DFT results

compound; space group; system; theory; WF [eV]
(111) cubic InNNi3 surface; Pm-3m, no. 221; terminated by a half-occupied layer of N over Ni3In; r2SCAN; 4.85